compound; symmetry; case; functional; remark; result; measured
Ti3InO6; R3; -; PBE; -; volume per atom 11.3 Å³ per atom; -
Ta2Si; I4/mcm; Ga_Si, 1/8 substitution; PET-MAD-S 1.6 (machine-learned potential); -; ΔE_sub 1.02 eV; -
RhAuPb4; I422; (100) surface plane, film thickness 10.4 Å; LDA; -; DOS within ~0.2 eV of EF 0.553 states/eV per atom; -
ScAlO3; R3c; -; PBE; doubtful: it includes the strain energy of another functional's geometry; heat of formation -3.27 eV atom⁻¹; -
In4NP3; R3m; (11-20) surface, 8.1 Å film; PBEsol; -; E_vac − E_VBM 5.21 eV; -
Mn2SbBi; P-6m2; (11-20) surface plane, film thickness 8.4 Å; PW91; -; WF 4.25 eV; -
BaPt2S3; P41212; Va_Pt⁰, supercell of 24 atoms; PBE; -; "average outward displacement of the defect's nearest neighbors 0.086 Å; largest host-atom relaxation distance 0.407 Å"; -
Ti2CO6; C222; -; PBE; -; average distance between C and its 4 nearest neighbours 1.388 Å; -
HfSSe; P-3m1; -; PBE+D3(BJ); -; "theoretical maximum gap around the Fermi energy 0.564 eV; theoretical E_LUMO − E_HOMO 0.564 eV"; -
anti-CdCl2-type Cs2O; R-3m; (11-20) surface, 8.2 Å film; optB88-vdW; -; E_vac − E_VBM 2.40 eV; -
Ti4C3N; Pm-3m; Va_N⁰, 32-atom supercell, elemental reference states; SevenNet-0 (machine-learned potential); -; E_form 2.54 eV; -
alpha-quartz-type BeF2; -; (0001) surface plane, film thickness 10.6 Å; HSE06@PBE; -; CBM depth below vacuum 2.12 eV; -
InGaTe5; I-4; (100) surface plane, film thickness 7.9 Å; PBE; -; CBM depth below vacuum 3.50 eV; -
Na2MnCl4; Pbam; Va_Na⁰, supercell of 28 atoms; PBEsol; -; "theoretical maximum gap around the Fermi energy 1.401 eV; theoretical E_LUMO − E_HOMO 0.000 eV"; -
LaBiOSe2; P4/nmm; -; HSE06@PBE; -; theoretical band-gap energy 0.92 eV; -
CoNi3Si8; Pmmm; neutral Co-on-Si antisite (next to 4 Ni), 24-atom cell, from the pure elements; MACE-MPA-0 (machine-learned potential); -; E_form -0.26 eV; -
SnSb2Te4; R-3m; sheet, 2 layers; PBE+D2; -; E_vac − E_VBM 4.65 eV; -
MgO; Fm-3m; -; HSE06@PBE; -; theoretical band-gap energy 6.52 eV; band gap = 7.5 eV (rocksalt, direct)
Hg2Sb2Se5S; -; free-standing 2D crystal; PBEsol+D3; -; CBM depth below vacuum 4.82 eV; -
Al2TaVO8; Cm; Va_O⁰ (site 5 of 8), supercell of 36 atoms; r2SCAN; -; "net spin magnetisation per cell 2 Bohr magnetons; maximum spin magnetic moment on a single atom 0.688 Bohr magnetons"; -
Bi3SbSeTe5; Cm; free-standing 2D crystal, 2 layers thick; PBE+D3(BJ); -; reciprocal of the direction-averaged inverse hole effective mass 0.284 m_e; -
ZrSSe; P3m1; Va_S⁰, supercell of 27 atoms; PBE+D3(BJ); doubtful; "net spin magnetisation per cell 0.269 Bohr magnetons; maximum spin magnetic moment on a single atom 0.024 Bohr magnetons"; -
L10 NiCu; P4/mmm; (110) surface plane, film thickness 3.5 Å; PBEsol; doubtful; DOS within ~0.2 eV of EF 1.832 states/eV per atom; -
Si9C; Imm2; (100) surface plane, film thickness 5.5 Å; PBEsol; -; DOS within ~0.2 eV of EF 0.238 states/eV per atom; -